PBE gives the La_i^0 defect in anti-Th3P4-type La4Sb3 (28-atom supercell) a density of states within about 0.4 eV of the Fermi level of 0.940 states/eV per atom. optB88-vdW predicts that Cu substituting for Ru in B2 ZrRu (Pm-3m) (1 in 16) has a density of states within about 0.4 eV of the Fermi level of 0.411 states/eV per atom. vdW-DF-C09 gives Nb2CAs MAX phase (P63/mmc) a density of states within about 0.4 eV of the Fermi level of 0.357 states/eV per atom. PBEsol predicts that the V_Al^0 defect in CoCuAl2 (P4/mmm) (32-atom supercell) has a density of states within about 0.4 eV of the Fermi level of 0.459 states/eV per atom. r²SCAN gives the Pb_Co defect in NiCo2S4 (I41/amd) (site fraction 1/8) a density of states within about 0.4 eV of the Fermi level of 0.570 states/eV per atom. PBE predicts that the V_Al^0 defect (site 3 of 3) in MoAl5 (P6322) (36-atom supercell) has a density of states within about 0.4 eV of the Fermi level of 0.302 states/eV per atom. rev-vdW-DF2 gives PtCu3Al6 (P3m1) a density of states within about 0.4 eV of the Fermi level of 0.251 states/eV per atom. rSCAN gives Co3NiSi8 (Pm-3m) a density of states within about 0.4 eV of the Fermi level of 0.264 states/eV per atom. r²SCAN predicts that MgRuSn4 (I4/mcm) (remark: doubtful) has a density of states within about 0.4 eV of the Fermi level of 0.176 states/eV per atom. SCAN gives Br substituting for S (next to 3 Re) in MoRe3S4Te4 (R3m) (1 in 8) a density of states within about 0.4 eV of the Fermi level of 0.186 states/eV per atom. GFN1-xTB (tight binding) predicts that Al substituting for Ge (site 2 of 4) in Ge4Si3C (R3m) (1 in 16) has a density of states within about 0.4 eV of the Fermi level of 0.182 states/eV per atom. LAK predicts that the Zr_La defect (15-fold site) in LaSi (Cmcm) (6.25% Zr-doped) has a density of states within about 0.4 eV of the Fermi level of 0.639 states/eV per atom. r²SCAN predicts that the V_Nb^0 defect in NbMoN2 (P-6m2) (48-atom supercell) has a density of states within about 0.4 eV of the Fermi level of 0.455 states/eV per atom. PBE predicts that Al substituting for Pb in PbCdTe2 (R-3m) (14.3% Al) has a density of states within about 0.4 eV of the Fermi level of 0.171 states/eV per atom. r²SCAN predicts that the Ta_Hf defect (next to 4 Al, 6 Hf and 2 Zr) in Hf2ZrAl (Pmm2) (site fraction 1/16) has a density of states within about 0.4 eV of the Fermi level of 0.833 states/eV per atom. WC predicts that ordered Zr0.5Ti0.5O (P321) has a density of states within about 0.4 eV of the Fermi level of 0.176 states/eV per atom.